First-principles data

- CuTe2S (space group Cm): r2SCAN+SOC density of states within about 0.2 eV of the Fermi energy 0.257 states/eV per atom, ⟨vF⟩ 6.958 10⁵ m/s
- tetragonal As2O2Se (space group I4/mmm, #139): SevenNet-0 (machine-learned potential) softest optical mode frequency at q = 0 (negative if unstable) -108.1 cm-1